{"formula": "pristine Co(0001) against a methylated amorphous SiO₂ model of SiOCH bearing 2.8 Si-CH₃ and 1.4 OH groups per nm²", "case": "initial uptake of tricarbonyl(trimethylenemethane)ruthenium after the inhibitor bis(dimethylamino)dimethylsilane (100 Pa; a full layer wherever it stays), precursor pressure at the surface 10 Pa", "xc": "transition-state theory on rev-vdW-DF2//r²SCAN+rVV10 (no better than guessing on published processes)", "remark": "this method missed its lab check on sticking probabilities; first steps on ideal surfaces, not a film's selectivity; one patch of a glass that a learned potential made; the slab may have a lower form; this approach missed its lab check on selectivity; uptake on Co(0001) may be too high; uptake on SiOCH may be too high", "log10 of the uptake rate on Co(0001) over that on SiOCH (250 °C)": 19.1, "log10 of the uptake rate on Co(0001) over that on SiOCH (350 °C)": 16.7}